First-principles data

Mg diffusion along the Σ9 (221)[1-10] symmetric tilt grain boundary in fcc Cu by GGA-PBEsol (remark: the same calculation in r2SCAN missed its lab check) => energy of the substitutional Mg above the most stable state of Mg there 0.00 eV, energy of the pair of substitutional Mg and a vacancy on Cu sites above the most stable state of Mg there 0.04 eV, energy of the Mg interstitial or interstitialcy above the most stable state of Mg there 0.86 eV